Computed values

Q: What does r²SCAN give for a (100) slab of BO<sub>6</sub>Sc<sub>3</sub> (space group Pnma, #62)?
A: The surface energy γ is 1.5 J/m^2.

Q: What does r²SCAN give for a (001) slab of zirconium monogermanide (space group Pnma, #62)?
A: The surface energy γ is 1.4 J/m^2.

Task: estimate the r²SCAN result for the (103) surface of Ca2HgZnS4 (space group I-42m).
Answer: surface energy γ 0.5 J/m^2

Q: What does r2SCAN+rVV10 give for a (0001) slab of AgBi<sub>2</sub>Te<sub>4</sub> (space group R-3m, #166)?
A: The surface energy γ is 0.2 J/m^2.

Q: What does r²SCAN give for the (001) surface of Mg24Zn4Ni3SnO32 (space group I4/mmm)?
A: The surface energy γ is 2.1 J/m^2.

Q: What does r²SCAN give for the (10-11) surface of CaBe2N2 (space group P-3m1)?
A: The surface energy γ is 0.6 J/m^2.

Task: estimate the r²SCAN result for a (211) slab of IrTi<sub>6</sub>Zn (space group Pm-3, #200).
Answer: surface energy γ 2.0 J/m^2

Q: What does r²SCAN give for a (100) slab of BaPdSn<sub>3</sub> (space group I4mm, #107)?
A: The surface energy γ is 0.6 J/m^2.

Q: What does r²SCAN give for a (110) slab of ScW<sub>2</sub> (space group Fd-3m, #227)?
A: The surface energy γ is 2.6 J/m^2.

Task: estimate the r²SCAN result for a (100) slab of CuInMg<sub>2</sub>S<sub>4</sub> (space group Pmn2<sub>1</sub>, #31).
Answer: surface energy γ 0.6 J/m^2

Q: What does r²SCAN give for a (112) slab of ErGa<sub>2</sub>Pd (space group Cmcm, #63)?
A: The surface energy γ is 1.4 J/m^2.

Task: estimate the r²SCAN result for a (30-1) slab of Cu<sub>2</sub>S<sub>2</sub>SiTe<sub>2</sub>Zn (space group C2, #5).
Answer: surface energy γ 0.4 J/m^2

Q: What does r²SCAN give for a (10-10) slab of Ge<sub>3</sub>Ti<sub>2</sub>Zr<sub>3</sub> (space group P6<sub>3</sub>/mcm, #193)?
A: The surface energy γ is 2.1 J/m^2.

Task: estimate the r²SCAN result for a (101) slab of O<sub>32</sub>SbSi<sub>7</sub>Sr<sub>16</sub> (space group P1, #1).
Answer: surface energy γ 0.9 J/m^2

Task: estimate the r²SCAN result for the (211) surface of Hf2Al (space group I4/mcm).
Answer: surface energy γ 1.9 J/m^2

Task: estimate the r²SCAN result for a (112) slab of Al<sub>2</sub>BaCa<sub>2</sub>Si<sub>2</sub> (space group Immm, #71).
Answer: surface energy γ 0.8 J/m^2

Task: estimate the r²SCAN result for a (150) slab of Al<sub>4</sub>BaNi (space group Cmcm, #63) (spin-unpolarized).
Answer: surface energy γ 0.7 J/m^2

Q: What does r²SCAN give for the (310) surface of Pr3Ni6Si2 (space group Im-3m) (no spin)?
A: The surface energy γ is 1.4 J/m^2.

Task: estimate the r²SCAN result for a (112) slab of Fe<sub>5</sub>Sn<sub>7</sub> (space group I4mm, #107).
Answer: surface energy γ 0.8 J/m^2

Q: What does r²SCAN give for the (011) surface of GeSeS (space group I212121)?
A: The surface energy γ is 0.5 J/m^2.

Task: estimate the r²SCAN result for the (221) surface of YCu (space group Pm-3m).
Answer: surface energy γ 1.3 J/m^2

Q: What does r²SCAN give for a (001) slab of In<sub>2</sub>O<sub>6</sub>Sr<sub>3</sub> (space group I4/mmm, #139)?
A: The surface energy γ is 0.9 J/m^2.

Task: estimate the r²SCAN result for the (001) surface of In10Sn6S21 (space group P1).
Answer: surface energy γ 0.3 J/m^2

Q: What does r²SCAN give for a (11-20) slab of Mn<sub>3</sub>Nb<sub>2</sub>Re (space group P6<sub>3</sub>/mmc, #194)?
A: The surface energy γ is 2.4 J/m^2.